Computed values

compound; symmetry; theory; calculated smallest direct gap [eV]; hole mass (harmonic mean over directions) [m_e]
Au₂HgSiS₃Se; Cm, no. 8; HSE06 hybrid DFT; 1.122; 0.434